Calculated properties

- CeCo2Si2 in I4/mmm, Ba substituting for Ce, 1 in 5: PET-OMat-S (machine-learned potential) substitution energy 2.73 eV
- rhombohedral SbI3 in R-3, Pb substituting for Sb, 1 in 8: r2SCAN+D3(BJ) substitution energy -0.19 eV
- chalcopyrite GaAgTe₂, lead incorporated on the silver sublattice (PbAg), 1-in-8 replacement: SCAN (remark: doubtful: it includes the strain energy of another functional's geometry) substitution energy 1.32 eV
- hexagonal PdBaNaH₃ in P6₃/mmc, lithium incorporated on the sodium sublattice (LiNa), 1-in-6 replacement: MACE-MPA-0 (machine-learned potential) substitution energy -0.29 eV
- full-Heusler Co₂FeGe, manganese incorporated on the cobalt sublattice (MnCo), 1-in-16 replacement: MACE-MPA-0 (machine-learned potential) substitution energy 0.27 eV
- rhombohedral AgCl in R-3m, oxygen incorporated on the chlorine sublattice (OCl), 1-in-16 doping, with +2.4% equibiaxial strain parallel to (111): PBE+D3(BJ) substitution energy 1.83 eV
- trigonal GaAs in P-3m1, tin incorporated on the gallium sublattice (SnGa), 1-in-18 replacement: LDA (remark: doubtful: it includes the strain energy of another functional's geometry) substitution energy 0.21 eV
- trigonal CrTi₂N₃ in P-3m1, niobium incorporated on the chromium sublattice (NbCr), 1-in-4 replacement: r2SCAN (remark: doubtful: it includes the strain energy of another functional's geometry) substitution energy -0.87 eV
- rhombohedral ordered Ge₀.₈₇₅Si₀.₁₂₅ in R3m, arsenic incorporated on the germanium sublattice (AsGe) (site 3 of 7), 1-in-28 replacement: LDA (remark: doubtful: it includes the strain energy of another functional's geometry) substitution energy 0.49 eV
- GeSb2Te4 in R3m, Al substituting for Ge, 1 in 4: PBE (remark: doubtful: it includes the strain energy of another functional's geometry) substitution energy -0.19 eV
- zinc-blende GaP in F-43m, arsenic incorporated on the phosphorus sublattice (AsP), 1-in-16 replacement: PET-OMat-S (machine-learned potential) substitution energy 0.23 eV
- trigonal TaSiC₂ in P3m1, gallium incorporated on the silicon sublattice (GaSi), 1-in-9 replacement: PET-MAD-S 1.6 (machine-learned potential) substitution energy 0.10 eV